Computed values

| crystal | system | theory | remark | stiffness matrix element C44 [GPa] | stiffness matrix element C55 [GPa] | stiffness matrix element C66 [GPa] |
|---|---|---|---|---|---|---|
| polar orthorhombic (Pca21) HfO2 with Y on 6.25% of the cation sites and H on 3.12% of the anion sites | stress-free, one quasi-random Hf30Y2O62H2 cell, single domain, axis 1 the long one and 3 along the polarization as counted from fluorite | r2SCAN+rVV10 | not checked against measurements | 95 | 92 | 131 |
| Si,Sn-codoped polar orthorhombic ZrO$_{2}$ (Pca2₁) with 3.12% Si and 3.12% Sn on the cation sites | unstressed, one Zr$_{30}$SiSnO$_{64}$ special quasi-random structure, single-domain, long axis labelled 1, positive 3 along the polarization relative to the fluorite parent phase | r2SCAN | not checked against measurements | 78 | 56 | 100 |
| barium-doped Hf$_{0.25}$Zr$_{0.75}$O$_{2}$ in the polar Pca2_1 phase, Ba on 3.12% of cation sites with compensating V_O on 1.56% of O sites | unstressed, one Zr$_{24}$Hf$_{7}$BaO$_{63}$ special quasi-random structure, single-domain, long axis labelled 1, positive 3 along the polarization relative to the fluorite parent phase | r2SCAN | not checked against measurements | 85 | 78 | 111 |
| polar orthorhombic (Pca21) ZrO2 with Nd on 6.25% of the cation sites and compensating vacancies on 1.56% of the O sites | (111) film at +2% biaxial strain, one quasi-random Zr30Nd2O63 cell, single domain, axis 1 the long one and 3 along the polarization as counted from fluorite | LDA | not checked against measurements | 74 | 63 | 91 |
| polar orthorhombic (Pca21) ZrO2 with Y on 6.25% of the cation sites and H on 3.12% of the anion sites | stress-free, one quasi-random Zr30Y2O62H2 cell, single domain, axis 1 the long one and 3 along the polarization as counted from fluorite | LDA | not checked against measurements | 83 | 86 | 121 |
| Y,Mo-codoped polar orthorhombic HfO$_{2}$ (Pca2₁) with 12.5% Y and 6.25% Mo on the cation sites | unstressed, one Hf$_{26}$Y$_{4}$Mo$_{2}$O$_{64}$ special quasi-random structure, single-domain, long axis labelled 1, positive 3 along the polarization relative to the fluorite parent phase | PBEsol | not checked against measurements | 81 | 72 | 109 |
| Ca,Ta-codoped polar orthorhombic Hf$_{0.5}$Zr$_{0.5}$O$_{2}$ (Pca2₁) with 6.25% Ca and 12.5% Ta on the cation sites | unstressed, one Hf$_{13}$Zr$_{13}$Ta$_{4}$Ca$_{2}$O$_{64}$ special quasi-random structure, single-domain, long axis labelled 1, positive 3 along the polarization relative to the fluorite parent phase | HSE06 | not checked against measurements | 87 | 76 | 119 |